ordered PtS₀.₅Se₁.₅ in C2/m
functional: PW91
remark: doubtful: it includes the strain energy of another functional's geometry
ΔEf: -0.4 eV/atom

CdGeAs₂ (cadmium germanium arsenide) in Aem2
functional: PET-OMAD-S (machine-learned potential)
ΔEf: 0.0 eV/atom
experiment: CdGeAs2 (I-42d): formation enthalpy = -64.8 kJ/mol

LiInTe₂ (lithium indium telluride) in P3m1
functional: LAK
ΔEf: -0.7 eV/atom

AlGaP₂O₈ in C2
functional: DFT-r2SCAN
ΔEf: -2.6 eV/atom

Ca₂AlTaO₆ in P4/mmm
functional: DFT-PBE
ΔEf: -3.0 eV/atom

galena (lead sulfide) in Fm3̄m
functional: DFT-PBEsol
ΔEf: -0.6 eV/atom
experiment: formation enthalpy = -100.4 kJ/mol (298 K)

Mg2Ag3In3 in P-6m2
functional: DFT-PBE
ΔEf: -0.1 eV/atom

PtPd₂Co₃Si₃ in Amm2
functional: DFT-PBEsol
ΔEf: -0.5 eV/atom

Mn₃BPO₇ in Cm
functional: PBE+U
ΔEf: -2.5 eV/atom

Al₃PAs₂ in Cm
functional: DFT-PBE
remark: doubtful: it includes the strain energy of another functional's geometry
ΔEf: -0.5 eV/atom

Mn₂AuIn in P4/mmm
functional: DFT-PBEsol
ΔEf: 0.1 eV/atom

La₆Rh₄Co₁₃ in Im3̄m
functional: DFT-PBE
ΔEf: 0.0 eV/atom

Au₂In₃Sn in R3̄m, R-3m order with 25% unlike pairs
functional: r²SCAN+SOC
remark: doubtful: it includes the strain energy of another functional's geometry
ΔEf: -0.3 eV/atom

Al4P3 in R-3m
functional: rev-vdW-DF2
ΔEf: -0.3 eV/atom

Ba₂BiTaO₆ in P4/mmm
functional: revTPSS
remark: doubtful: it includes the strain energy of another functional's geometry
ΔEf: -2.4 eV/atom

WMo₂VSeO₇ in Cm
functional: r²SCAN+rVV10
remark: doubtful: it includes the strain energy of another functional's geometry
ΔEf: -1.9 eV/atom